First-principles data

tetragonal NaAgMnI4 [I-4, #82] was studied in r2SCAN meta-GGA, where its energy of formation equals -0.8 eV per atom.